DFT results

Cl-modified Si(100) (10.2 Cl atoms/nm² added to the clean p(2×2) buckled-dimer surface), recoil ejection of Cl from the surface, kick along the outward normal to the Cl atom, which has 1 Cl-Si bond to the surface and is outermost, 1.18 nm² cell at 0 K; r2SCAN+rVV10 on r2SCAN geometries (remark: the same calculation in r2SCAN missed its lab check on differences between elements' cohesive energies); ΔE for removal of neutral Cl to infinity (all atoms frozen): 4.43 eV
a-HfO2 with 6.7 OH per nm², modified by swapping OH for Cl at 5.0 per nm², recoil ejection of Cl from the surface, kick along the outward normal to the Cl atom, which has 3 Cl-Hf bonds to the surface and lies 2.01 Å below the highest atom, 1.19 nm² cell at 0 K; r2SCAN meta-GGA (remark: not checked against measurements; a learned potential made the glass); ΔE for removal of neutral Cl to infinity (all atoms frozen): 5.64 eV